At the GGA-PBEsol level, TiSiGe (C2/m, no. 12) (+2.4% biaxial strain in the (001) plane, other dimensions held) shows an avg. NN distance r<sub>NN</sub> of 2.542 angstrom, a smallest first-neighbour distance of titanium of 2.615 angstrom and a first-shell Ti bond distance (max.) of 2.989 angstrom.
At the GGA-PBEsol level, FeSb3 (Im-3) (+3% shear strain between [110] and [001]) shows an avg. NN distance r<sub>NN</sub> of 2.506 angstrom, a smallest first-neighbour distance of antimony of 2.502 angstrom and a first-shell Sb bond distance (max.) of 2.521 angstrom.
According to GGA-PBEsol, ScBN<sub>2</sub> (P3m1, no. 156) (on the lattice of AlBN2) has an avg. NN distance r<sub>NN</sub> of 1.604 angstrom and an average Sc-site bond length (4 nearest neighbors) of 1.897 angstrom.
At the GGA-PBE level, Cd2InGaO5 (P63/mmc) (on the lattice of Zn2InGaO5) shows an avg. NN distance r<sub>NN</sub> of 2.001 angstrom and an average Cd-site bond length (4 nearest neighbors) of 2.084 angstrom.
According to GGA-PBEsol, HfTi<sub>3</sub>Si<sub>3</sub>Ge (Pm, no. 6) (+1.6% biaxial strain in the (010) plane, other dimensions held) has an avg. NN distance r<sub>NN</sub> of 2.541 angstrom, a smallest first-neighbour distance of hafnium of 2.636 angstrom and a first-shell Hf bond distance (max.) of 2.958 angstrom.
At the r²SCAN level, La2LuAlO6 (P4/mmm) (on the lattice of La2ScAlO6) shows an avg. NN distance r<sub>NN</sub> of 2.057 angstrom and an average Lu-site bond length (6 nearest neighbors) of 2.022 angstrom.
According to GGA-PBE, Cs<sub>2</sub>FeCdC<sub>6</sub>N<sub>6</sub> (Fm-3m, no. 225) (+2.4% biaxial strain in the (001) plane, other dimensions held) has an avg. NN distance r<sub>NN</sub> of 1.637 angstrom, a smallest first-neighbour distance of cesium of 3.883 angstrom and a first-shell Cs bond distance (max.) of 3.997 angstrom.
According to r²SCAN, AuIn4 (Ccce) (+1.5% shear strain between [001] and [010]) has an avg. NN distance r<sub>NN</sub> of 2.859 angstrom, a smallest first-neighbour distance of gold of 2.859 angstrom and a first-shell Au bond distance (max.) of 2.861 angstrom.
According to GGA-PBEsol, a sheet of GeO has an avg. NN distance r<sub>NN</sub> of 2.071 angstrom, a thickness d from the bottommost to the topmost atom of 2.113 angstrom, an a-axis length of 3.564 angstrom and an average Ge-site bond length (4 nearest neighbors) of 2.071 angstrom.
According to GGA-PBEsol, In<sub>2</sub>GeSiO<sub>7</sub> (Cm, no. 8) (+2% uniaxial strain along [010], other dimensions held) has an avg. NN distance r<sub>NN</sub> of 1.772 angstrom, a smallest first-neighbour distance of silicon of 1.615 angstrom and a first-shell Si bond distance (max.) of 1.664 angstrom.
According to GGA-PBE, LiAuS (Fddd, no. 70) (+3% biaxial strain in the (100) plane, other dimensions held) has an avg. NN distance r<sub>NN</sub> of 2.441 angstrom, a smallest first-neighbour distance of gold of 2.345 angstrom and a first-shell Au bond distance (max.) of 2.345 angstrom.
At the r²SCAN level, LiMnO2 (Pmmn) (+1.5% biaxial strain in the (010) plane, other dimensions held) shows an avg. NN distance r<sub>NN</sub> of 1.965 angstrom, a smallest first-neighbour distance of oxygen of 1.914 angstrom and a first-shell O bond distance (max.) of 2.288 angstrom.
According to GGA-PBE, a sheet of SnCuO2 (+1.5% uniaxial strain in its plane, at right angles to a shortest lattice vector) has an avg. NN distance r<sub>NN</sub> of 2.030 angstrom, a thickness d from the bottommost to the topmost atom of 1.535 angstrom, a smallest first-neighbour distance of oxygen of 1.944 angstrom, a first-shell O bond distance (max.) of 1.979 angstrom and an in-plane lateral strain of -0.933 %.
According to GGA-PBEsol, ReZn (Pm-3m, no. 221) (on the lattice of MnZn) has an avg. NN distance r<sub>NN</sub> of 2.543 angstrom and an average Re-site bond length (8 nearest neighbors) of 2.543 angstrom.
At the PBE+D3(BJ) level, B4N3As (Pmm2) (on the lattice of B4N3P) shows an avg. NN distance r<sub>NN</sub> of 1.506 angstrom and an average As-site bond length (3 nearest neighbors) of 1.745 angstrom.
According to GGA-PBEsol, Co2AgCu (R3m) (+2% biaxial strain in the (0001) plane, other dimensions held) has an avg. NN distance r<sub>NN</sub> of 2.490 angstrom, a smallest first-neighbour distance of copper of 2.539 angstrom and a first-shell Cu bond distance (max.) of 2.747 angstrom.
According to GGA-PBEsol, HfTiN2 (P-6m2) (-3% biaxial strain in the (10-10) plane, other dimensions held) has an avg. NN distance r<sub>NN</sub> of 2.138 angstrom, a smallest first-neighbour distance of nitrogen of 2.117 angstrom and a first-shell N bond distance (max.) of 2.204 angstrom.
At the GGA-PBEsol level, Pt<sub>2</sub>CoNiSi<sub>4</sub> (Pm, no. 6) (on the lattice of Pt2PdNiSi4) shows an avg. NN distance r<sub>NN</sub> of 2.348 angstrom and an average Co-site bond length (10 nearest neighbors) of 2.566 angstrom.
At the PBE+D3(BJ) level, SnPt<sub>3</sub>Se<sub>8</sub> (C2/m, no. 12) (+2% biaxial strain in the (100) plane, other dimensions held) shows an avg. NN distance r<sub>NN</sub> of 2.567 angstrom, a smallest first-neighbour distance of selenium of 2.546 angstrom and a first-shell Se bond distance (max.) of 2.744 angstrom.
According to GGA-PBE, Zr<sub>2</sub>NiP (P2<sub>1</sub>/m, no. 11) (+2.4% biaxial strain in the (001) plane, other dimensions held) has an avg. NN distance r<sub>NN</sub> of 2.540 angstrom, a smallest first-neighbour distance of zirconium of 2.701 angstrom and a first-shell Zr bond distance (max.) of 2.888 angstrom.
At the GGA-PBE level, MgTi<sub>11</sub>Si<sub>8</sub> (P4/m, no. 83) (+1.6% biaxial strain in the (001) plane, other dimensions held) shows an avg. NN distance r<sub>NN</sub> of 2.542 angstrom, a smallest first-neighbour distance of silicon of 2.403 angstrom and a first-shell Si bond distance (max.) of 2.738 angstrom.
According to GGA-PBEsol, AuGa<sub>3</sub> (Amm2, no. 38) (+3% shear strain between [010] and [100]) has an avg. NN distance r<sub>NN</sub> of 2.686 angstrom, a smallest first-neighbour distance of gallium of 2.678 angstrom and a first-shell Ga bond distance (max.) of 3.057 angstrom.
At the GGA-PBEsol level, CoIr<sub>3</sub>Sn<sub>4</sub> (R3, no. 146) (on the lattice of CoNi3Sn4) shows an avg. NN distance r<sub>NN</sub> of 2.620 angstrom and an average Ir-site bond length (13 nearest neighbors) of 2.866 angstrom.
According to GGA-PBEsol, Fe<sub>3</sub>AlB (Pm-3m, no. 221) (on the lattice of Fe3AlC) has an avg. NN distance r<sub>NN</sub> of 2.010 angstrom and an average B-site bond length (6 nearest neighbors) of 1.856 angstrom.